DFT results

RPBE//r2SCAN+rVV10 run on pristine W(110) surface, reaction MoOCl4 → MoOCl3* + Cl* (dissociative adsorption), 1.13 nm² cell (remark: not checked against measurements) finished: ΔE_rxn from the separated reactants to the product = -4.31 eV
RPBE//rev-vdW-DF2 run on the reaction AlHF* → AlH* + F* on Al-terminated γ-TiAl(110) (remark: this method puts whole depositions too far uphill) finished: energy change of the surface reaction, each species adsorbed on its own = 0.33 eV
r2SCAN+rVV10//rev-vdW-DF2 run on cyclo[CHCHCHCHCHCHCHCH]* ring opening to CHCHCHCHCHCHCHCH* over Cu(111) (remark: not checked against measurements) finished: energy change of the surface reaction, each species adsorbed on its own = 0.98 eV
PBE0-D3(BJ) on r2SCAN+rVV10 geometries run on a-SiOC (9 at.% C, H-free, Si42C10O64 supercell), reaction Si-C + H2O → Si-OH + H-C of one molecule with one Si-C bond, at one 1.89 Å bond picked as typical, with the attacked Si bonded to 2 O and 2 C, and the leaving C to 4 Si at angles of 84°, 103° and 112° to the bond (remark: the same calculation in r2SCAN+rVV10 missed its lab check on reaction energies; the glass is a bond-switching model) finished: overall reaction energy from the free gas molecule and guest-free glass to the product (negative if downhill) = -0.17 eV
RPBE//r2SCAN+rVV10 run on Rh(111) with 1.0 Cl per nm² on its terrace, etch step *Rh + *Cl → RhCl(g) (the Rh is an adatom, and takes Cl from the terrace), 0.99 nm² cell (remark: not checked against measurements; its electronic state is in doubt; r2SCAN+rVV10's magnetism here may be an artefact) finished: surface reaction energy before product desorption = -0.11 eV
rev-vdW-DF2//r2SCAN+rVV10 run on pristine Pt(111) surface, etch step HBr(g) → Br (on 3 Pt) + H (on 1 Pt) (HBr breaking its H-Br bond), 1.07 nm² cell (remark: not checked against measurements; its electronic state is in doubt) finished: ΔE from the separated reactants to the product = -1.43 eV
rev-vdW-DF2//r2SCAN+rVV10 run on otherwise clean Si(001)-2×1, calculated in a cell of four dimers, reaction Cl* + H* → HCl(g) (recombinative desorption) at the two atoms of one dimer (Si-Cl and Si-H), 1.18 nm² cell (remark: not checked against measurements) finished: reaction energy with products at infinite separation = 2.66 eV
optB88-vdW//rev-vdW-DF2 run on CHCHCHCCH* → CHCHCH* + CHC* on Si-terminated NiSi2(111) (remark: not checked against measurements) finished: energy change of the surface reaction, each species adsorbed on its own = 0.71 eV
rev-vdW-DF2//r2SCAN+rVV10 run on bare TiN(100), reaction ZnEt2 → ZnEt* + Et* (ZnEt2 = diethylzinc), 1.16 nm² cell (remark: not checked against measurements) finished: reaction energy with the products still adsorbed, referenced to the separated reactants = -0.25 eV
r2SCAN+rVV10//rev-vdW-DF2 run on surface reaction Ta(CH3)2NCl2(ads) + H(ads) → Ta(CH3)NCl2(ads) + CH4(ads) on N-terminated ε-TaN(10-11) (remark: this method puts whole depositions too far uphill) finished: energy change of the surface reaction, each species adsorbed on its own = -0.14 eV
HSE06-D3(BJ)//r2SCAN+rVV10 run on H-terminated Ge(110), reaction H* + H* → H2(g) (recombinative desorption) at two top atoms that surface each other across a trough (Ge-H and Ge-H), 1.36 nm² cell (remark: not checked against measurements) finished: reaction energy with products at infinite separation = 1.74 eV, ΔE_rxn (adsorbed products, before desorption) = 1.69 eV, desorption energy E_des (gaseous product) = 0.05 eV
RPBE//r2SCAN+rVV10 run on clean Ge-terminated Si(001)-(2×1), reaction Sn (second layer) + Ge (top layer) → Sn (top layer) + Ge (second layer) (direct exchange between the top two layers; the two bonded atoms swap places directly, with no adatom or vacancy to help), 2.36 nm² cell (remark: not checked against measurements; a bare dimer is flat rather than buckled in some state) finished: net energy change on reaction, ΔE = -0.26 eV, reaction energy to the product at the most stable site found = -0.38 eV